Simulation summary

TiTaW2 (Cmm2) was studied in DFT (r2SCAN), where its formation energy from the elements equals 0.0 eV/atom.